{"compound": "pristine p(2×2)-reconstructed Si(100) with buckled dimers", "system": "surface Si atom (bonded to 3 Si, and to Si of the adsorbate; 0.3 Å below the adsorbate-free surface's top heavy atom) beside reacted SiH3(NEt2) (split into SiH3 (on Si) and C4H10N (on Si)), coverage 0.85 per nm²", "method": "r2SCAN+rVV10", "remark": "other products may be lower", "shortest Si–Si bond [Å]": 2.36, "maximum Si–Si bond length [Å]": 2.42, "length of the Si–Si bond to the adsorbate [Å]": 2.34}